Formula	Symmetry	Case	Method	Remark	Result
(11-20) HfCuZn surface	P-6m2	d_slab = 6.4 Å	r2SCAN+SOC	-	WF 4.5 eV
(010) Fe3Pt2Ni surface	C2/m	d_slab = 7.9 Å	r2SCAN+rVV10	-	average DOS within approximately ±0.2 eV of the Fermi level 0.601 states/eV per atom; spin polarization near the Fermi level -47.82 %; highest spin magnetic moment among all atomic sites 3.267 Bohr magnetons
Mn8Co	I4/mmm	-	DFT-PBEsol	not the ground state; doubtful	cell parameter a 7.328 angstrom; cell parameter along the c axis 3.449 angstrom; ρ_calc 8.938 g cm⁻³; mean nearest-neighbor separation 2.422 angstrom; avg. distance from Mn to its 12 NNs 2.443 angstrom
Co2Mn3O8	C2/m	neutral Mn-on-Co antisite defect, relative to the pure elements, supercell of 26 atoms	hybrid DFT (HSE06)	-	energy of formation -0.8 eV